Computed values

Q: What does LDA give for the alpha-PbO2-type polymorph of TiO2 with 1 magnesium and 2 tantalum co-substituted for titanium in every 8 formula units (lowest-energy config. found, stress σ = 0) (remark: the same calculation in r2SCAN+rVV10 missed its lab check; these methods wrongly put other TiO2 phases below rutile; the α-PbO2-type cell's phonons weren't tested)?
A: The energy relative to the rutile phase is -25.5 meV per formula unit.

Q: What does transition-state theory on HSE06-D3(BJ)//r²SCAN+rVV10 give for the reaction O-H* + MoCl5 → O-MoCl4* + HCl at a full inhibitor layer of acetic acid (bound by AcOH + OH* → C2H3O2* + H2O; 5.4 per nm²), less one molecule per cell, on amorphous Al2O3 with 7.2 OH per nm² (1.11 nm² cell, gas at 10 Pa) (remark: not checked against measurements; a surface atom is drawn up, over an unknown barrier; from a constrained structure, not a true saddle; one patch of a glass that a learned potential made; the reference layer relaxed to a lower form; the slab has a lower form; the top may be a constrained point on the way into the layer; with estimated vibrations)?
A: The Arrhenius activation energy of the reaction from the adsorbed state (400 °C) is 2.52 eV, the log10 of the rate constant of the reaction from the adsorbed state in s⁻¹ (400 °C) is -5.7, the log10 of the reverse rate constant in s⁻¹ (400 °C) is -1.5 and the log10 of the reaction probability per collision (400 °C) is -15.9.

Task: estimate the rev-vdW-DF2//r²SCAN+rVV10 result for the reaction O-H* + GaMe3 → O-GaMe2* + CH4 (first ligand exchange) on hydroxyl-covered β-Ga2O3(010) surface bearing 5.8 terminal and 5.8 bridging OH groups nm⁻² (A = 1.37 nm² per surface cell) (remark: r2SCAN+rVV10 missed its lab check on barriers).
Answer: activation barrier (from the adsorbed state) 0.74 eV, transition-state energy (relative to the separated reactants) -0.13 eV, reverse barrier (from the adsorbed products) 1.81 eV and overall barrier (largest rise from any state to a later one, desorption included) 0.74 eV

Q: What does r²SCAN ΔSCF on HSE06 geometries give for a Si atom (bonded to 4 O at 1.59 to 1.83 Å; 3.2 Å from the defect's centre; 3.9 Å into the amorphous SiO2 from the interface at the Ga face (0001) of GaN) at an O vacancy (charge +2; 3.6 Å into the amorphous SiO2 from the interface at the Ga face (0001) of GaN) in a stack of SiO2/GaN structure with polar interfaces (remark: atoms' shifts narrowly missed their lab check; one small model of the interface; atoms move off their sites; the frozen core made Si's shifts 12% too large in test molecules)?
A: The core-level Si 2p binding-energy shift (relative to the mean line inside the amorphous SiO2 without the defect) is 2.06 eV.

Task: estimate the HSE06-D3(BJ)//r²SCAN+rVV10 result for the reaction Zn* + DME(g) → Zn(DME)* (DME = 1,2-dimethoxyethane) at a top Zn atom (originally bonded to 4 F and 1 O) on fluorinated wurtzite ZnO(10-10), with 11.9 F per nm² (1.34 nm² cell) (remark: not checked against measurements; the surface is metastable, as it has a lower form).
Answer: reaction energy of the ligand's uptake -1.19 eV

Q: What does r²SCAN + transition-state theory with r²SCAN vibrations give for a single silicon atom adsorbed on the Lu/Si-terminated (001) face of LuSi in the CrB structure (unreconstructed surface) (remark: this method missed its lab check on pure metals' adatoms; this ideal face wouldn't be stable in equilibrium)?
A: The log10 of the defect's own diffusion coefficient in cm²/s at 300 °C (along [100]) is -15.1.

Task: estimate the DD-PBE0 result for O interstitial in an amorphous In-Zn mixed oxide (In:Zn = 5:1 by moles of metal) (where the defect of charge 0 is a peroxide species, each O coordinated to Zn and In, the first at 1.95 and 2.36 Å, the second at 2.12 and 2.15 Å, respectively) (remark: a learned potential made the glass; not checked against measurements, and a related check on crystals missed; a single hole may be bound too weakly; one site in one model).
Answer: effective correlation energy U -1.44 eV

Q: What does transition-state theory on rev-vdW-DF2//r²SCAN+rVV10 give for butanethiol adsorbed on β-Si3N4(0001) (surface groups per nm²: 6.0 Si-H, 6.0 NH) (1.50 nm² surface unit cell, gas-phase pressure of 10 Pa) (remark: not checked against measurements)?
A: The log10 of the equilibrium fractional coverage by the intact molecule, ignoring reactions (250 °C) is -8.3.